With rev-vdW-DF2, we obtain for cadmium chloride (CdCl2) (R-3m) (remark: doubtful) a lattice constant c of 17.40 Å. Experimentally, CdCl2 (R-3m) has c = 17.457 Å (CdCl2 type).
With HSE, we obtain for B4Al2PSb5 (P3m1) a density of states within about 0.4 eV of the Fermi level of 0.086 states/eV per atom.
Calculations on Mg2Sc3MnS8 (R-3m) with LDA+SOC (remark: doubtful: the smearing may have much effect on the result) yield a net magnetic moment of 0.29 μB/atom.
With GGA-PBEsol, we obtain for B20 cobalt monosilicide (P213) a formation energy of -0.74 eV/atom. Experiment gives it a formation enthalpy of -100.3 kJ/mol.
With RS-DDH, we obtain for Sr2Ca2Sb2S (I4/mmm) (+6.75% shear strain between [001] and [110]) a calculated smallest direct gap of 1.655 eV.
With MACE-MPA-0 (machine-learned potential), we obtain for niobium diboride (NbB2) (P6/mmm) (in the CrB2 lattice) (remark: without LO-TO splitting) a highest zone-center phonon frequency of 930 cm-1.
Calculations on low-pressure magnesium boron nitride with PET-OMat-S (machine-learned potential) yield an elastic constant C44 of 10.66 GPa, a Poisson's ratio (Hill average) of 0.383, a longitudinal speed of sound in a polycrystal of 7.547 km/s, a transverse speed of sound in a polycrystal of 3.286 km/s and an elastic Debye temperature of 474.0 K.
Calculations on sodium aluminum tungstate (NaAlW2O8) (P-3m1) with DD-r2SCANH yield a calculated smallest direct gap of 8.016 eV and a median energy of the optical transitions of 12.10 eV.
Calculations on Sc4Hf2TlIn (P4/mmm) (under biaxial strain of +1.5% in the (001) plane, other dimensions fixed) with GGA-PBEsol yield a density of states within about 0.4 eV of the Fermi level of 1.029 states/eV per atom, an energy relative to the unstrained cell of 5.343 meV/atom and a mean in-plane stress, positive in tension of 2.388 GPa.
With GGA-PBEsol, we obtain for Cu2SnSiP4 (Aem2) a density of states within about 0.4 eV of the Fermi level of 0.392 states/eV per atom and an energy relative to the I-4 order of 19.55 meV/atom.
With EAM (force field), we obtain for FeCoNi2 (I4/mmm) a volume of 11.1 Å³/atom.
With rVV10, we obtain for C4S6 (P21/c) (remark: doubtful) a mean electron effective mass of 1.67 m_e.
With HISS, we obtain for Cu8Ru (I4/mmm) a calculated band gap of 0.00 eV.
With MACE-MPA-0 (machine-learned potential), we obtain for CsTiS2 (R3m) a formation energy of -1.24 eV/atom.
Calculations on ditellurium iodide (Te2I) (C2/m) (+6.75% shear deformation between [001] and [010]) with HSE06+D3 yield a calculated band gap of 1.00 eV. When unstrained Te2I (phase not stated) is measured, the band gap is 0.69 eV (single crystal, thermal gap from conductivity, electrical conductivity vs temperature).
Calculations on Lu2SSe2 (Immm) (uniaxial strain ∥ [001]: +2%) with r²SCAN yield a mean electron effective mass of 0.40 m_e.